Computed values

Task: estimate the r²SCAN+rVV10 result for W(NtBu)2(NMe2)2 adsorbed on a free monolayer of h-BN (0.74 intact molecules per nm²).
Answer: shortest nonbonded distance from adsorbate H to surface B 2.72 Å